compound; case; method; remark; 150 °C rate constant for desorption as the intact molecule, as log10(k/s⁻¹)
amorphous SiO2 dried to 1.4 free OH per nm², with strained Si atoms exposed; "tricarbonyl(trimethylenemethane)ruthenium adsorbed on a full inhibitor layer of aniline (bound by aniline → C6H6N* + H*; 1.4 per nm²), less one molecule per cell,, surface cell area 1.45 nm²"; transition-state theory on rev-vdW-DF2//r²SCAN+rVV10; "not checked against measurements; one patch of a glass that a learned potential made; the slab has a lower form; with estimated vibrations"; 12.1